Relaxed structures from a DFT study of these cases:
- the Σ51 (551)[1-10] symmetric tilt grain boundary in fcc Cu; pulled along its normal at 0 K with the lateral lattice held, 48-site bicrystal 2.5 Å across at its narrowest with boundaries 12 Å apart
- a perfect crystal of fcc Cu; pulled normal to (551) at 0 K with the lateral lattice held and no shear, in its smallest cell

They can include metastable forms, forms that only their symmetry keeps from distorting, and reference structures, such as a clean host or a free molecule. Many lattices were held, and may come from another functional. Learned potentials proposed many of the starting structures, and made any amorphous part.

A periodic cell (48 Cu atoms), relaxed in r2SCAN with the lattice held, which leaves a tensile stress of 0.4 GPa along z:
48
Lattice="2.5334 0 0 1.2667 9.0461 0 0 0 24.6103" pbc="T T T"
Cu 2.533 4.591 0.009
Cu 2.534 8.25 0.006
Cu 2.531 1.081 1.151
Cu 1.265 6.476 1.284
Cu 1.265 3.118 1.736
Cu 2.53 8.431 2.469
Cu 2.531 4.964 2.805
Cu 2.529 1.459 3.467
Cu 1.262 6.855 3.896
Cu 1.262 3.411 4.36
Cu 2.527 8.851 4.921
Cu 2.527 5.307 5.403
Cu 2.526 1.803 5.913
Cu 1.259 7.245 6.405
Cu 1.257 3.741 6.914
Cu 1.258 0.197 7.398
Cu 2.523 5.638 7.956
Cu 2.521 2.193 8.422
Cu 1.257 7.589 8.852
Cu 1.254 4.085 9.511
Cu 1.252 0.617 9.849
Cu 2.518 5.929 10.583
Cu 2.522 2.576 11.035
Cu 1.247 7.966 11.168
Cu 1.258 0.8 12.311
Cu 1.258 4.461 12.314
Cu 1.269 7.971 13.456
Cu 2.529 2.575 13.587
Cu 2.531 5.934 14.042
Cu 1.267 0.621 14.774
Cu 1.264 4.087 15.11
Cu 1.263 7.593 15.772
Cu 2.533 2.196 16.202
Cu 2.532 5.64 16.665
Cu 1.266 0.201 17.226
Cu 1.266 3.744 17.708
Cu 1.266 7.248 18.218
Cu 2.532 1.806 18.711
Cu 2.533 5.31 19.219
Cu 2.533 8.853 19.703
Cu 1.267 3.414 20.262
Cu 1.267 6.856 20.727
Cu 2.535 1.462 21.157
Cu 2.535 4.965 21.818
Cu 2.534 8.432 22.154
Cu 1.269 3.12 22.89
Cu 1.267 6.475 23.341
Cu 2.536 1.083 23.473

A periodic cell (48 Cu atoms), relaxed in r2SCAN with the lattice held, which leaves a tensile stress of 6.2 GPa along z:
48
Lattice="2.5334 0 0 1.2667 9.0461 0 0 0 25.3486" pbc="T T T"
Cu 2.534 4.519 0.007
Cu 2.532 8.219 0.007
Cu 2.532 1.069 1.178
Cu 1.267 6.422 1.312
Cu 1.265 3.116 1.851
Cu 2.532 8.401 2.529
Cu 2.532 4.973 2.934
Cu 2.532 1.438 3.554
Cu 1.264 6.864 4.036
Cu 1.265 3.402 4.51
Cu 2.53 8.848 5.065
Cu 2.531 5.313 5.576
Cu 2.531 1.792 6.074
Cu 1.264 7.26 6.613
Cu 1.263 3.738 7.112
Cu 1.264 0.204 7.623
Cu 2.529 5.649 8.178
Cu 2.529 2.188 8.652
Cu 1.262 7.613 9.133
Cu 1.261 4.078 9.755
Cu 1.261 0.649 10.157
Cu 2.527 5.935 10.837
Cu 2.524 2.626 11.376
Cu 1.26 7.981 11.509
Cu 1.256 0.828 12.681
Cu 1.254 4.528 12.679
Cu 1.256 7.978 13.853
Cu 2.521 2.625 13.986
Cu 2.522 5.93 14.524
Cu 1.255 0.646 15.204
Cu 1.255 4.074 15.608
Cu 1.256 7.608 16.228
Cu 2.523 2.183 16.71
Cu 2.523 5.645 17.184
Cu 1.258 0.199 17.739
Cu 1.257 3.733 18.249
Cu 1.257 7.254 18.748
Cu 2.525 1.787 19.287
Cu 2.525 5.308 19.786
Cu 2.525 8.842 20.297
Cu 1.259 3.397 20.852
Cu 1.259 6.859 21.325
Cu 2.527 1.434 21.807
Cu 2.528 4.969 22.429
Cu 2.527 8.397 22.832
Cu 1.261 3.113 23.512
Cu 1.264 6.42 24.05
Cu 2.527 1.066 24.183

A periodic cell (48 Cu atoms), relaxed in r2SCAN with the lattice held, which leaves a tensile stress of 10.6 GPa along z:
48
Lattice="2.5334 0 0 1.2667 9.0461 0 0 0 26.0869" pbc="T T T"
Cu 2.537 4.447 0.005
Cu 2.534 8.187 0.004
Cu 2.535 1.046 1.207
Cu 1.269 6.36 1.331
Cu 1.268 3.109 1.95
Cu 2.536 8.357 2.585
Cu 2.534 4.98 3.058
Cu 2.533 1.411 3.637
Cu 1.267 6.868 4.179
Cu 1.266 3.386 4.645
Cu 2.533 8.845 5.206
Cu 2.533 5.311 5.743
Cu 2.533 1.784 6.236
Cu 1.266 7.267 6.812
Cu 1.266 3.739 7.306
Cu 1.266 0.205 7.842
Cu 2.532 5.667 8.402
Cu 2.531 2.181 8.87
Cu 1.265 7.642 9.412
Cu 1.263 4.072 9.988
Cu 1.261 0.696 10.466
Cu 2.529 5.943 11.099
Cu 2.526 2.697 11.719
Cu 1.261 8.005 11.845
Cu 1.259 0.87 13.045
Cu 1.256 4.61 13.047
Cu 1.258 8.01 14.249
Cu 2.524 2.696 14.374
Cu 2.526 5.948 14.996
Cu 1.259 0.699 15.628
Cu 1.26 4.076 16.103
Cu 1.262 7.647 16.682
Cu 2.528 2.187 17.223
Cu 2.529 5.671 17.691
Cu 1.264 0.211 18.252
Cu 1.262 3.745 18.788
Cu 1.263 7.273 19.282
Cu 2.53 1.789 19.858
Cu 2.53 5.317 20.351
Cu 2.53 8.852 20.888
Cu 1.263 3.39 21.448
Cu 1.264 6.875 21.916
Cu 2.53 1.415 22.459
Cu 2.531 4.985 23.035
Cu 2.532 8.361 23.512
Cu 1.265 3.113 24.144
Cu 1.267 6.361 24.765
Cu 2.532 1.051 24.89

A periodic cell (48 Cu atoms), relaxed in r2SCAN with the lattice held, which leaves a tensile stress of 14.0 GPa along z:
48
Lattice="2.5334 0 0 1.2667 9.0461 0 0 0 26.8252" pbc="T T T"
Cu 2.538 8.145 0.006
Cu 2.539 1.018 1.238
Cu 1.271 6.284 1.344
Cu 1.271 3.105 2.04
Cu 2.538 8.303 2.638
Cu 2.536 4.992 3.185
Cu 2.536 1.383 3.718
Cu 1.269 6.882 4.333
Cu 1.268 3.371 4.78
Cu 2.534 8.858 5.356
Cu 2.535 5.31 5.913
Cu 2.533 1.79 6.408
Cu 1.267 7.276 7.01
Cu 1.266 3.753 7.51
Cu 1.266 0.21 8.061
Cu 2.532 5.693 8.639
Cu 2.531 2.183 9.091
Cu 1.265 7.683 9.697
Cu 1.263 4.073 10.239
Cu 1.263 0.756 10.78
Cu 2.529 5.965 11.372
Cu 2.529 2.767 12.07
Cu 1.26 8.045 12.181
Cu 1.261 0.913 13.418
Cu 1.261 4.685 13.415
Cu 1.26 8.041 14.651
Cu 2.528 2.768 14.761
Cu 2.528 5.958 15.46
Cu 1.262 0.753 16.053
Cu 1.263 4.067 16.597
Cu 1.264 7.677 17.134
Cu 2.53 2.178 17.746
Cu 2.532 5.687 18.193
Cu 1.265 0.202 18.771
Cu 1.265 3.749 19.326
Cu 1.266 7.269 19.821
Cu 2.532 1.782 20.424
Cu 2.533 5.306 20.923
Cu 2.533 8.847 21.473
Cu 1.267 3.366 22.052
Cu 1.268 6.874 22.505
Cu 2.534 1.375 23.108
Cu 2.536 4.984 23.653
Cu 2.537 8.305 24.192
Cu 1.27 3.089 24.778
Cu 1.27 6.296 25.478
Cu 2.538 1.013 25.594
Cu 2.538 4.375 26.81

A periodic cell (48 Cu atoms), relaxed in r2SCAN with the lattice held, which leaves a tensile stress of 16.6 GPa along z:
48
Lattice="2.5334 0 0 1.2667 9.0461 0 0 0 27.5635" pbc="T T T"
Cu 2.539 4.286 -0.002
Cu 2.541 8.089 0.002
Cu 2.54 0.964 1.272
Cu 1.272 6.197 1.353
Cu 1.274 3.073 2.145
Cu 2.538 8.217 2.682
Cu 2.538 4.999 3.303
Cu 2.539 1.322 3.798
Cu 1.271 6.889 4.492
Cu 1.27 3.332 4.891
Cu 2.537 8.867 5.527
Cu 2.537 5.279 6.064
Cu 2.535 1.804 6.592
Cu 1.27 7.251 7.194
Cu 1.268 3.774 7.724
Cu 1.269 0.188 8.259
Cu 2.535 5.724 8.894
Cu 2.535 2.163 9.295
Cu 1.267 7.734 9.987
Cu 1.268 4.057 10.482
Cu 1.268 0.835 11.104
Cu 2.533 5.983 11.639
Cu 2.536 2.856 12.43
Cu 1.267 8.089 12.513
Cu 1.268 0.966 13.783
Cu 1.269 4.771 13.782
Cu 2.536 2.858 15.134
Cu 1.266 8.093 15.056
Cu 2.534 5.985 15.93
Cu 1.269 0.84 16.463
Cu 1.27 4.058 17.083
Cu 1.27 7.739 17.582
Cu 2.537 2.166 18.274
Cu 2.538 5.725 18.671
Cu 1.271 0.192 19.312
Cu 1.271 3.778 19.844
Cu 1.273 7.252 20.371
Cu 2.538 1.808 20.978
Cu 2.54 5.283 21.504
Cu 2.54 8.868 22.038
Cu 1.274 3.335 22.677
Cu 1.274 6.892 23.075
Cu 2.542 1.323 23.768
Cu 2.542 5.001 24.264
Cu 2.541 8.22 24.884
Cu 1.277 3.074 25.421
Cu 1.273 6.201 26.212
Cu 2.544 0.965 26.295

A periodic cell (48 Cu atoms), relaxed in r2SCAN with the lattice held, which leaves a tensile stress of 18.1 GPa along z:
48
Lattice="2.5334 0 0 1.2667 9.0461 0 0 0 28.3018" pbc="T T T"
Cu 2.541 0.873 1.304
Cu 1.274 6.055 1.341
Cu 1.275 3.019 2.233
Cu 2.54 8.061 2.682
Cu 2.54 5.01 3.412
Cu 2.539 1.193 3.853
Cu 1.272 6.919 4.656
Cu 1.271 3.244 4.934
Cu 2.538 8.901 5.741
Cu 2.538 5.194 6.154
Cu 2.536 1.884 6.797
Cu 1.27 7.172 7.351
Cu 1.269 3.863 7.994
Cu 1.269 0.153 8.405
Cu 2.535 5.813 9.215
Cu 2.534 2.136 9.49
Cu 1.268 7.865 10.295
Cu 1.267 4.044 10.738
Cu 1.266 1.004 11.469
Cu 2.532 6.037 11.914
Cu 2.534 3.01 12.815
Cu 1.265 8.187 12.842
Cu 1.265 1.064 14.152
Cu 1.268 4.913 14.177
Cu 2.534 2.989 15.505
Cu 1.266 8.179 15.453
Cu 2.532 6.041 16.389
Cu 1.267 0.981 16.841
Cu 1.267 4.053 17.567
Cu 1.267 7.859 18.006
Cu 2.535 2.139 18.803
Cu 2.534 5.813 19.094
Cu 1.269 0.157 19.891
Cu 1.268 3.856 20.309
Cu 1.27 7.179 20.951
Cu 2.536 1.878 21.503
Cu 2.537 5.198 22.14
Cu 2.537 8.9 22.563
Cu 1.271 3.247 23.359
Cu 1.272 6.915 23.645
Cu 2.539 1.198 24.445
Cu 2.54 5.006 24.887
Cu 2.541 8.068 25.611
Cu 1.275 3.016 26.062
Cu 2.542 0.874 26.995
Cu 1.274 6.063 26.951
Cu 2.54 4.147 28.291
Cu 2.542 7.994 28.299

A periodic cell (48 Cu atoms), relaxed in r2SCAN with the lattice held, which leaves a tensile stress of 18.5 GPa along z:
48
Lattice="2.5334 0 0 1.2667 9.0461 0 0 0 29.0401" pbc="T T T"
Cu 2.545 7.72 0.002
Cu 2.545 0.627 1.319
Cu 1.28 5.712 1.332
Cu 1.272 2.856 2.282
Cu 2.546 7.728 2.657
Cu 2.541 4.929 3.534
Cu 2.542 0.917 3.85
Cu 1.272 6.913 4.821
Cu 1.276 3.001 4.949
Cu 2.537 8.958 5.956
Cu 2.541 4.997 6.203
Cu 2.538 2.008 7.07
Cu 1.272 7.042 7.453
Cu 1.269 4.051 8.32
Cu 1.272 0.092 8.567
Cu 2.534 6.046 9.573
Cu 2.536 2.137 9.701
Cu 1.268 8.131 10.671
Cu 1.269 4.12 10.989
Cu 1.266 1.32 11.864
Cu 2.537 6.194 12.24
Cu 2.533 3.335 13.191
Cu 1.268 8.423 13.203
Cu 1.271 1.33 14.52
Cu 1.267 5.256 14.527
Cu 1.271 8.416 15.829
Cu 2.535 3.326 15.858
Cu 2.54 6.202 16.804
Cu 1.269 1.305 17.177
Cu 1.273 4.13 18.053
Cu 1.271 8.139 18.364
Cu 2.541 2.14 19.334
Cu 2.538 6.055 19.472
Cu 1.277 0.093 20.473
Cu 1.273 4.053 20.72
Cu 1.277 7.045 21.595
Cu 2.543 2.008 21.967
Cu 2.546 4.999 22.84
Cu 2.542 8.96 23.088
Cu 1.281 2.998 24.09
Cu 1.278 6.913 24.227
Cu 2.546 0.914 25.198
Cu 2.545 4.922 25.508
Cu 2.548 7.744 26.386
Cu 1.276 2.85 26.758
Cu 2.546 0.635 27.734
Cu 1.281 5.722 27.705
Cu 2.547 3.791 29.035

A periodic cell (48 Cu atoms), relaxed in r2SCAN with the lattice held, which leaves a tensile stress of 19.7 GPa along z:
48
Lattice="2.5334 0 0 1.2667 9.0461 0 0 0 29.7784" pbc="T T T"
Cu 2.532 7.503 -0.001
Cu 2.532 0.387 1.358
Cu 1.266 5.477 1.358
Cu 1.265 2.676 2.364
Cu 2.534 7.475 2.686
Cu 2.53 4.823 3.645
Cu 2.536 0.709 3.9
Cu 1.269 2.822 5.046
Cu 1.266 6.879 4.952
Cu 2.535 8.981 6.129
Cu 2.537 4.867 6.316
Cu 2.537 2.084 7.305
Cu 1.274 6.973 7.582
Cu 1.271 4.189 8.573
Cu 1.276 0.074 8.76
Cu 2.539 6.235 9.841
Cu 2.541 2.178 9.937
Cu 1.275 8.346 10.99
Cu 1.274 4.233 11.243
Cu 1.275 1.579 12.202
Cu 2.545 6.383 12.524
Cu 2.541 3.577 13.531
Cu 1.278 8.669 13.53
Cu 1.278 1.551 14.89
Cu 1.276 5.451 14.911
Cu 1.278 8.66 16.243
Cu 2.542 3.561 16.256
Cu 2.546 6.381 17.249
Cu 1.276 1.566 17.581
Cu 1.277 4.233 18.538
Cu 1.278 8.349 18.788
Cu 2.545 2.175 19.843
Cu 2.542 6.236 19.935
Cu 1.279 0.074 21.02
Cu 1.274 4.19 21.206
Cu 1.276 6.973 22.196
Cu 2.54 2.087 22.475
Cu 2.54 4.868 23.464
Cu 2.536 8.982 23.65
Cu 1.271 2.822 24.734
Cu 1.268 6.883 24.828
Cu 2.535 0.708 25.88
Cu 2.534 4.825 26.131
Cu 2.534 7.493 27.091
Cu 1.265 2.677 27.42
Cu 2.532 0.398 28.426
Cu 1.268 5.491 28.413
Cu 2.533 3.6 29.762

A periodic cell (48 Cu atoms), relaxed in r2SCAN with the lattice held, which leaves a tensile stress of 20.1 GPa along z:
48
Lattice="2.5334 0 0 1.2667 9.0461 0 0 0 29.963" pbc="T T T"
Cu 2.535 7.474 0.003
Cu 2.534 0.348 1.382
Cu 1.268 5.445 1.37
Cu 1.268 2.653 2.398
Cu 2.535 7.438 2.702
Cu 2.533 4.813 3.677
Cu 2.535 0.689 3.928
Cu 1.267 6.881 4.987
Cu 1.269 2.807 5.084
Cu 2.535 8.987 6.174
Cu 2.538 4.861 6.353
Cu 2.537 2.095 7.36
Cu 1.273 6.974 7.624
Cu 1.274 4.208 8.628
Cu 1.275 0.08 8.81
Cu 2.54 6.258 9.896
Cu 2.541 2.19 9.996
Cu 1.276 8.374 11.055
Cu 1.274 4.255 11.308
Cu 1.277 1.618 12.276
Cu 2.545 6.409 12.579
Cu 2.543 3.603 13.61
Cu 1.278 8.715 13.599
Cu 1.278 1.578 14.985
Cu 1.278 5.447 15.008
Cu 2.545 3.584 16.366
Cu 1.28 8.7 16.36
Cu 2.548 6.403 17.376
Cu 1.279 1.599 17.694
Cu 1.278 4.236 18.667
Cu 1.281 8.366 18.91
Cu 2.546 2.17 19.975
Cu 2.544 6.245 20.068
Cu 1.282 0.061 21.16
Cu 1.277 4.192 21.341
Cu 1.277 6.952 22.345
Cu 2.544 2.078 22.611
Cu 2.54 4.843 23.618
Cu 2.54 8.971 23.797
Cu 1.273 2.79 24.889
Cu 1.271 6.865 24.984
Cu 2.541 0.67 26.045
Cu 2.539 4.797 26.292
Cu 2.537 7.458 27.259
Cu 1.273 2.641 27.582
Cu 2.537 0.358 28.598
Cu 1.27 5.468 28.585
Cu 2.537 3.593 29.94

A periodic cell (48 Cu atoms), relaxed in PBEsol with the lattice held, which leaves a tensile stress of 0.5 GPa along z:
48
Lattice="2.5238 0 0 1.2619 9.0118 0 0 0 24.5169" pbc="T T T"
Cu 2.528 8.216 -0.001
Cu 2.521 1.071 1.141
Cu 1.263 6.448 1.271
Cu 1.262 3.103 1.706
Cu 2.521 8.396 2.454
Cu 2.524 4.938 2.787
Cu 2.523 1.45 3.448
Cu 1.26 6.823 3.874
Cu 1.26 3.394 4.334
Cu 2.521 8.813 4.895
Cu 2.521 5.282 5.376
Cu 2.52 1.792 5.884
Cu 1.258 7.213 6.373
Cu 1.257 3.722 6.881
Cu 1.258 0.192 7.361
Cu 2.518 5.612 7.921
Cu 2.517 2.18 8.384
Cu 1.256 7.555 8.81
Cu 1.254 4.066 9.467
Cu 1.253 0.607 9.804
Cu 2.515 5.903 10.543
Cu 2.518 2.56 10.985
Cu 1.249 7.931 11.119
Cu 1.258 0.793 12.257
Cu 1.259 4.438 12.257
Cu 1.267 7.936 13.399
Cu 2.523 2.561 13.529
Cu 2.525 5.906 13.969
Cu 1.266 0.612 14.712
Cu 1.263 4.069 15.046
Cu 1.265 7.559 15.707
Cu 2.528 2.184 16.132
Cu 2.527 5.615 16.593
Cu 1.267 0.196 17.154
Cu 1.266 3.726 17.635
Cu 1.267 7.217 18.142
Cu 2.529 1.796 18.632
Cu 2.529 5.286 19.139
Cu 2.528 8.817 19.62
Cu 1.268 3.397 20.18
Cu 1.268 6.829 20.642
Cu 2.53 1.454 21.069
Cu 2.531 4.943 21.726
Cu 2.532 8.402 22.062
Cu 1.27 3.106 22.802
Cu 1.268 6.45 23.243
Cu 2.535 1.078 23.378
Cu 2.527 4.573 24.514

A periodic cell (48 Cu atoms), relaxed in PBEsol with the lattice held, which leaves a tensile stress of 6.3 GPa along z:
48
Lattice="2.5238 0 0 1.2619 9.0118 0 0 0 25.2524" pbc="T T T"
Cu 2.523 4.497 -0.002
Cu 2.522 8.188 0
Cu 2.516 1.067 1.165
Cu 1.259 6.396 1.299
Cu 1.256 3.105 1.83
Cu 2.517 8.371 2.512
Cu 2.518 4.953 2.917
Cu 2.517 1.433 3.533
Cu 1.254 6.838 4.013
Cu 1.255 3.388 4.484
Cu 2.515 8.814 5.038
Cu 2.515 5.293 5.547
Cu 2.515 1.786 6.045
Cu 1.253 7.232 6.58
Cu 1.253 3.725 7.077
Cu 1.253 0.203 7.587
Cu 2.513 5.629 8.141
Cu 2.513 2.181 8.611
Cu 1.251 7.584 9.09
Cu 1.25 4.065 9.71
Cu 1.25 0.647 10.112
Cu 2.512 5.913 10.796
Cu 2.511 2.619 11.326
Cu 1.25 7.952 11.458
Cu 1.249 0.827 12.626
Cu 1.248 4.518 12.626
Cu 1.253 7.949 13.791
Cu 2.512 2.618 13.925
Cu 2.514 5.911 14.457
Cu 1.253 0.644 15.138
Cu 1.252 4.062 15.542
Cu 1.253 7.582 16.16
Cu 2.516 2.178 16.639
Cu 2.516 5.627 17.11
Cu 1.255 0.201 17.664
Cu 1.255 3.722 18.173
Cu 1.255 7.229 18.671
Cu 2.518 1.783 19.206
Cu 2.518 5.29 19.704
Cu 2.518 8.811 20.213
Cu 1.258 3.386 20.767
Cu 1.258 6.834 21.238
Cu 2.52 1.43 21.716
Cu 2.521 4.95 22.336
Cu 2.522 8.368 22.738
Cu 1.26 3.101 23.421
Cu 1.261 6.396 23.952
Cu 2.524 1.063 24.084

A periodic cell (48 Cu atoms), relaxed in PBEsol with the lattice held, which leaves a tensile stress of 10.9 GPa along z:
48
Lattice="2.5238 0 0 1.2619 9.0118 0 0 0 25.9879" pbc="T T T"
Cu 2.523 8.146 -0.002
Cu 2.52 1.038 1.193
Cu 1.26 6.324 1.319
Cu 1.258 3.091 1.934
Cu 2.52 8.32 2.567
Cu 2.519 4.954 3.044
Cu 2.518 1.399 3.618
Cu 1.256 6.838 4.157
Cu 1.255 3.366 4.623
Cu 2.516 8.807 5.181
Cu 2.516 5.287 5.717
Cu 2.516 1.771 6.208
Cu 1.254 7.236 6.782
Cu 1.253 3.72 7.273
Cu 1.253 0.201 7.808
Cu 2.515 5.641 8.366
Cu 2.514 2.17 8.832
Cu 1.252 7.609 9.371
Cu 1.251 4.053 9.946
Cu 1.25 0.687 10.422
Cu 2.512 5.918 11.054
Cu 2.511 2.682 11.67
Cu 1.249 7.97 11.796
Cu 1.25 0.862 12.992
Cu 1.247 4.597 12.991
Cu 1.253 7.97 14.188
Cu 2.512 2.683 14.313
Cu 2.515 5.917 14.928
Cu 1.253 0.687 15.561
Cu 1.253 4.053 16.037
Cu 1.254 7.609 16.612
Cu 2.516 2.17 17.151
Cu 2.517 5.641 17.617
Cu 1.255 0.2 18.175
Cu 1.255 3.721 18.711
Cu 1.255 7.236 19.202
Cu 2.518 1.772 19.775
Cu 2.518 5.287 20.267
Cu 2.518 8.807 20.802
Cu 1.257 3.366 21.361
Cu 1.258 6.838 21.827
Cu 2.52 1.398 22.365
Cu 2.521 4.954 22.94
Cu 2.522 8.32 23.416
Cu 1.26 3.09 24.049
Cu 1.262 6.325 24.664
Cu 2.523 1.038 24.79
Cu 2.525 4.411 25.984

A periodic cell (48 Cu atoms), relaxed in PBEsol with the lattice held, which leaves a tensile stress of 14.4 GPa along z:
48
Lattice="2.5238 0 0 1.2619 9.0118 0 0 0 26.7235" pbc="T T T"
Cu 2.521 4.322 -0.001
Cu 2.52 1.003 1.221
Cu 1.257 6.247 1.333
Cu 1.257 3.071 2.032
Cu 2.518 8.259 2.615
Cu 2.518 4.956 3.164
Cu 2.516 1.36 3.698
Cu 1.255 6.84 4.303
Cu 1.254 3.342 4.754
Cu 2.516 8.805 5.328
Cu 2.517 5.277 5.88
Cu 2.515 1.764 6.377
Cu 1.254 7.234 6.974
Cu 1.254 3.723 7.47
Cu 1.254 0.192 8.023
Cu 2.516 5.658 8.597
Cu 2.515 2.159 9.046
Cu 1.254 7.639 9.653
Cu 1.253 4.043 10.184
Cu 1.251 0.742 10.735
Cu 2.513 5.925 11.321
Cu 2.513 2.759 12.02
Cu 1.25 7.997 12.129
Cu 1.25 0.903 13.354
Cu 1.249 4.679 13.36
Cu 1.251 8.001 14.583
Cu 2.513 2.754 14.694
Cu 2.514 5.932 15.39
Cu 1.252 0.744 15.978
Cu 1.253 4.047 16.523
Cu 1.254 7.645 17.059
Cu 2.515 2.163 17.664
Cu 2.516 5.662 18.112
Cu 1.254 0.198 18.691
Cu 1.255 3.728 19.24
Cu 1.255 7.236 19.737
Cu 2.516 1.77 20.336
Cu 2.518 5.279 20.831
Cu 2.517 8.81 21.383
Cu 1.255 3.345 21.959
Cu 1.255 6.844 22.406
Cu 2.518 1.363 23.014
Cu 2.519 4.959 23.547
Cu 2.519 8.258 24.097
Cu 1.258 3.077 24.685
Cu 1.258 6.243 25.383
Cu 2.521 1.003 25.489
Cu 2.52 8.099 26.717

A periodic cell (48 Cu atoms), relaxed in PBEsol with the lattice held, which leaves a tensile stress of 17.0 GPa along z:
48
Lattice="2.5238 0 0 1.2619 9.0118 0 0 0 27.459" pbc="T T T"
Cu 2.523 0.956 1.253
Cu 1.259 6.145 1.328
Cu 1.261 3.055 2.124
Cu 2.521 8.172 2.649
Cu 2.521 4.974 3.28
Cu 2.521 1.299 3.773
Cu 1.258 6.86 4.463
Cu 1.257 3.308 4.855
Cu 2.52 8.824 5.504
Cu 2.52 5.25 6.024
Cu 2.519 1.796 6.555
Cu 1.259 7.21 7.16
Cu 1.257 3.758 7.688
Cu 1.258 0.182 8.213
Cu 2.52 5.698 8.86
Cu 2.519 2.148 9.25
Cu 1.257 7.706 9.941
Cu 1.257 4.032 10.433
Cu 1.256 0.836 11.064
Cu 2.517 5.951 11.591
Cu 2.521 2.863 12.388
Cu 1.255 8.049 12.46
Cu 1.258 0.963 13.721
Cu 1.26 4.793 13.727
Cu 1.256 8.047 14.98
Cu 2.52 2.856 15.062
Cu 2.518 5.952 15.856
Cu 1.256 0.829 16.382
Cu 1.258 4.033 17.01
Cu 1.257 7.703 17.503
Cu 2.518 2.146 18.192
Cu 2.52 5.695 18.588
Cu 1.258 0.18 19.231
Cu 1.258 3.753 19.757
Cu 1.259 7.21 20.286
Cu 2.52 1.79 20.888
Cu 2.521 5.248 21.418
Cu 2.522 8.823 21.942
Cu 1.26 3.305 22.584
Cu 1.259 6.857 22.984
Cu 2.524 1.298 23.671
Cu 2.522 4.968 24.163
Cu 2.521 8.174 24.791
Cu 1.262 3.05 25.32
Cu 1.259 6.147 26.109
Cu 2.524 0.957 26.193
Cu 2.523 8.041 27.449
Cu 2.52 4.211 27.451

A periodic cell (48 Cu atoms), relaxed in PBEsol with the lattice held, which leaves a tensile stress of 18.5 GPa along z:
48
Lattice="2.5238 0 0 1.2619 9.0118 0 0 0 28.1945" pbc="T T T"
Cu 2.523 0.861 1.278
Cu 1.26 5.986 1.313
Cu 1.261 2.998 2.206
Cu 2.522 8.006 2.649
Cu 2.522 4.98 3.389
Cu 2.523 1.166 3.82
Cu 1.259 6.886 4.63
Cu 1.259 3.21 4.896
Cu 2.521 8.86 5.712
Cu 2.522 5.156 6.117
Cu 2.519 1.871 6.763
Cu 1.259 7.13 7.31
Cu 1.258 3.841 7.962
Cu 1.258 0.14 8.359
Cu 2.52 5.79 9.176
Cu 2.519 2.112 9.448
Cu 1.257 7.835 10.252
Cu 1.257 4.02 10.684
Cu 1.257 0.989 11.425
Cu 2.518 6.002 11.867
Cu 2.519 3.012 12.758
Cu 1.255 8.136 12.796
Cu 1.256 1.065 14.087
Cu 1.258 4.954 14.089
Cu 2.519 3.011 15.418
Cu 1.256 8.134 15.376
Cu 2.519 5.999 16.307
Cu 1.258 0.985 16.75
Cu 1.258 4.02 17.491
Cu 1.258 7.83 17.918
Cu 2.521 2.113 18.725
Cu 2.52 5.787 19.001
Cu 1.259 0.138 19.808
Cu 1.258 3.838 20.217
Cu 1.26 7.131 20.862
Cu 2.52 1.864 21.407
Cu 2.522 5.16 22.055
Cu 2.521 8.857 22.461
Cu 1.259 3.209 23.267
Cu 1.259 6.884 23.548
Cu 2.522 1.166 24.351
Cu 2.522 4.973 24.777
Cu 2.522 8.015 25.52
Cu 1.261 2.996 25.962
Cu 1.26 5.991 26.847
Cu 2.523 0.865 26.894
Cu 2.521 4.044 28.177
Cu 2.523 7.934 28.181

A periodic cell (48 Cu atoms), relaxed in PBEsol with the lattice held, which leaves a tensile stress of 19.0 GPa along z:
48
Lattice="2.5238 0 0 1.2619 9.0118 0 0 0 28.93" pbc="T T T"
Cu 2.517 0.631 1.283
Cu 1.257 5.651 1.308
Cu 1.252 2.827 2.262
Cu 2.52 7.692 2.62
Cu 2.517 4.888 3.507
Cu 2.518 0.878 3.816
Cu 1.254 6.879 4.779
Cu 1.257 2.962 4.916
Cu 2.515 8.917 5.922
Cu 2.52 4.961 6.16
Cu 2.516 1.996 7.038
Cu 1.257 7.001 7.403
Cu 1.254 4.036 8.281
Cu 1.259 0.08 8.521
Cu 2.517 6.036 9.526
Cu 2.519 2.119 9.662
Cu 1.256 8.12 10.626
Cu 1.258 4.109 10.934
Cu 1.255 1.305 11.822
Cu 2.522 6.172 12.179
Cu 2.517 3.346 13.133
Cu 1.259 8.367 13.16
Cu 1.259 1.333 14.453
Cu 1.255 5.308 14.454
Cu 1.258 8.367 15.747
Cu 2.517 3.345 15.773
Cu 2.521 6.173 16.727
Cu 1.255 1.306 17.084
Cu 1.258 4.111 17.972
Cu 1.257 8.121 18.279
Cu 2.521 2.12 19.244
Cu 2.517 6.037 19.381
Cu 1.26 0.081 20.386
Cu 1.255 4.037 20.625
Cu 1.259 7.001 21.504
Cu 2.517 1.997 21.868
Cu 2.52 4.961 22.747
Cu 2.514 8.917 22.986
Cu 1.258 2.961 23.991
Cu 1.254 6.878 24.129
Cu 2.518 0.877 25.092
Cu 2.516 4.887 25.4
Cu 2.52 7.693 26.286
Cu 1.253 2.825 26.644
Cu 2.517 0.632 27.625
Cu 1.257 5.653 27.598
Cu 2.52 3.689 28.917
Cu 2.517 7.665 28.919
